First-principles data

Within anisotropic Eliashberg theory in r²SCAN, Zr2As3Se in P4mm is found to have a superconducting transition temperature from anisotropic Eliashberg theory in r2SCAN, including any correction for spin-orbit coupling of 0.0 K.